DFT results

brucite-type NiO2H2 / r2SCAN+U+rVV10 / shear modulus: 46 GPa / Young's modulus: 115 GPa
CsGaSb4 (space group Pnma), (102) surface / r2SCAN (remark: may be polar) / surface energy: 0.47 J/m2